Q: What does DFT-r2SCAN give for wz-Zn0.67Mg0.33O with a cation-site Be concentration of 8.33% (0 GPa, one Zn28Mg16Be4O48 quasirandom supercell, spatially uniform +P to −P switching through P6_3/mmc) (remark: the same calculation in r2SCAN+rVV10 missed its lab check; real films switch at far lower fields)?
A: The intrinsic coercive field from the path's steepest slope (forward) is 14.8 MV/cm and the intrinsic coercive field from the path's steepest slope (backward) is 15.3 MV/cm.